Mg4Pt7Ga6 (No. 229) was studied in DFT (r2SCAN), where its colour CIELAB (L*) equals 75, its colour CIELAB (a*) equals 5, its colour CIELAB (b*) equals -2 and its colour CIELAB (C*) equals 6.